First-principles data

## RbRaF6 in P-3
PET-MAD-S 1.6 (machine-learned potential) results
G_VRH: 18.44 GPa
modulus of elasticity (Hill average): 46.94 GPa
maximum zone-centre vibrational frequency of the computational cell: 545.8 1/cm
configurational energy (Pm-3 ordering taken as zero): -97.06 meV atom⁻¹
Poisson's ratio from the Hill-averaged bulk and shear moduli: 0.273
longitudinal sound speed in the polycrystalline material: 3.289 km s⁻¹

## Ba3HfMn2O9 in P-3m1, sheared by +3% between the [0001] and [11-20] axes
DFT-r2SCAN results
remark: doubtful
harmonic average of the effective mass of holes over crystal directions: 1.347 mₑ

## ordered Mg0.4Cd0.2Zn0.4Se in I-4m2, uniaxially strained by +3.6% along [100]
DFT-r2SCAN results
average electron effective mass: 0.16 mₑ

## Ta5VCr2 in I4/mmm, +1.5% biaxial strain in the (110) plane
DFT-HSE06 results
atomic volume: 16 A^3/atom

## NdRh2Cd in Pmma
DFT-r2SCAN results
lowest optical-branch frequency at the BZ center (negative for an imaginary mode): 38.88 1/cm

## MnOBr in Pmmn
r2SCAN+rVV10 results
total magnetic moment per atom: 1.3 μB/atom

## Ga2Al2NP3 in P3m1, uniaxially strained by -1.5% along [0001]
DFT-HSE06 results
lattice constant a: 3.683 angstrom
c-axis length: 11.95 angstrom
density: 3.552 g/cm^3
mean nearest-neighbour (NN) spacing: 2.188 angstrom
minimum distance from P to its nearest neighbors: 2.288 angstrom
d_max from P to its first coordination shell: 2.349 angstrom

## Co2NiAl2 in R3m
DFT-PBEsol results
atomic volume: 11 A^3/atom

## InAl5P6 in C222, -0.75% biaxial strain in the (001) plane
HSE06@PBE results
calculated energy gap: 2.3 eV

## MgBe3Ge4P8 in C2, (001)-plane biaxial strain: -2.25%, cell clamped out of plane
DFT-PBEsol results
remark: doubtful
average electron effective mass: 0.34 mₑ

## Fe5MnPd4 in Cmmm
DFT-r2SCAN results
total magnetic moment per atom: 2.0 μB/atom

## SrI2 in P63/mmc
SCAN results
calculated energy gap: 2.6 eV